{"compound": "In2Ag3Sn2", "space_group": "C2/m", "method": "LDA", "density of states within about 0.2 eV of the Fermi level [states/eV per atom]": 0.306}